Ge4 Ni3 in C2/m; r2SCAN meta-GGA; modulus of rigidity: 54 GPa; Young modulus: 144 GPa
Mg1 N5 Ti4 in I4/m; r2SCAN meta-GGA; modulus of rigidity: 205 GPa; Young modulus: 491 GPa
Ag1 Cr1 O4 in P$\bar{1}$; r2SCAN+U; modulus of rigidity: 18 GPa; Young modulus: 45 GPa
Ni2IO6 in Pnnm; r2SCAN+U; modulus of rigidity: 65 GPa; Young modulus: 167 GPa
Zr6CuBi2 in P-62m; r2SCAN meta-GGA; modulus of rigidity: 60 GPa; Young modulus: 153 GPa
Ba4GaSn3 in Pmm2; r2SCAN meta-GGA; modulus of rigidity: 18 GPa; Young modulus: 45 GPa
6H hexagonal perovskite Ba$_{3}$Cr$_{2}$MoO$_{9}$; r2SCAN meta-GGA; modulus of rigidity: 86 GPa; Young modulus: 215 GPa
KCoO2 in P63/mmc; r2SCAN+U; modulus of rigidity: 91 GPa; Young modulus: 227 GPa
ordered LiTa$_{0.75}$Nb$_{0.25}$O$_{3}$ in R3; r2SCAN meta-GGA; modulus of rigidity: 86 GPa; Young modulus: 211 GPa
Hf3 N4 Y1 in Cmmm; r2SCAN meta-GGA; modulus of rigidity: 171 GPa; Young modulus: 418 GPa
Nb3AlB8 in P6/mmm; r2SCAN meta-GGA; modulus of rigidity: 168.2 GPa; Young modulus: 414 GPa
Ba3 Cu2 O5 in Immm; r2SCAN+U; modulus of rigidity: 47 GPa; Young modulus: 121 GPa
TbCu6Al6 in Immm; r2SCAN meta-GGA; modulus of rigidity: 85 GPa; Young modulus: 208 GPa
ScRh5 in Cmmm; r2SCAN+rVV10; modulus of rigidity: 118 GPa; Young modulus: 302 GPa
Cu3 Ga1 Na4 O8 in C2/m; r2SCAN+U; modulus of rigidity: 54 GPa; Young modulus: 134 GPa
Ba1 Cd1 F4 in Cmc2$_{1}$; r2SCAN+rVV10; modulus of rigidity: 22 GPa; Young modulus: 56 GPa
Sc2AsSe in P63/mmc; r2SCAN meta-GGA; modulus of rigidity: 59 GPa; Young modulus: 145 GPa
Mn1 Si2 Y2 in C2/m; r2SCAN meta-GGA; modulus of rigidity: 70 GPa; Young modulus: 167 GPa
HgO in I4/mmm; r2SCAN meta-GGA; modulus of rigidity: 12 GPa; Young modulus: 36 GPa
Al1 Ge3 Y2 in Pnma; r2SCAN meta-GGA; modulus of rigidity: 45 GPa; Young modulus: 113 GPa
Y2CuGaGe2 in Imm2; r2SCAN meta-GGA; modulus of rigidity: 61 GPa; Young modulus: 150 GPa
Na2FeF5 in C2/c; r2SCAN+U; modulus of rigidity: 18 GPa; Young modulus: 47 GPa
hexagonal Y2O2S in P-3m1; r2SCAN meta-GGA; modulus of rigidity: 71 GPa; Young modulus: 179 GPa
monoclinic Li2SnO3 in C2/c; r2SCAN meta-GGA; modulus of rigidity: 58 GPa; Young modulus: 146 GPa